Calculated properties

Calculations on a surface Mo atom (bonded to 2 O and 10 Mo, and to F of the adsorbate; 1.1 Å below the adsorbate-free surface's top heavy atom) beside adsorbed atomic F on O-covered Mo(110) (0.50 ML, threefold sites, 2×1) (adsorbate coverage of 0.89 per nm²) with r²SCAN+rVV10 yield a shortest bond length Mo-O of 2.04 Å, a longest bond length Mo-O of 2.06 Å, a shortest bond length Mo-Mo of 2.67 Å, a longest bond length Mo-Mo of 3.19 Å and a bond length Mo-F (to the adsorbate) of 2.29 Å.